Calculated properties

r2SCAN+rVV10 run on Cmcm ZrTe5(021) on C2/c SrGa4O7(001) (remark: this method failed a lab check: work of separation) finished: work of separation = 0.367 J/m²
r2SCAN+rVV10 run on orthorhombic PtGe2(110)/orthorhombic Ag2SO4(011) interface (remark: this method failed a lab check: work of separation) finished: work of separation = 1.05 J/m²
r2SCAN+rVV10 run on cubic CsPbBr3(100)/tetragonal Cu2HgSiTe4(001) interface finished: work of separation = 0.378 J/m², shortest distance across = 2.48 Å, interface dipole = -0.0986 eV
r2SCAN+rVV10 run on fcc Al(110)/trigonal La2O3(01-11) interface finished: shortest distance across = 1.81 Å, interface dipole = 2.03 eV
r2SCAN+rVV10 with HSE06 band edges run on RuAl(110) on Sc2O3(110) (bixbyite structure) finished: electron barrier = 2.30 eV
r2SCAN+rVV10 run on cubic RhSi(110)/rutile RuO2(110) interface finished: work of separation = 2.27 J/m², shortest distance across = 1.63 Å, contact potential = -0.398 eV
r2SCAN+rVV10 run on Rh(111) on a fluorite-structured ThO2(110) substrate (remark: this method failed a lab check: a work of adhesion's change between two substrates) finished: work of separation = 1.25 J/m², work of adhesion (at most twice the metal's surface energy) = 1.25 J/m², contact angle = 122 degrees
r2SCAN+rVV10 with HSE06 band edges run on cubic K2SiF6(110)/orthorhombic Sr2Ta2O7(010) heterojunction finished: valence offset (film less substrate) = -2.66 eV, conduction offset (film less substrate) = 3.19 eV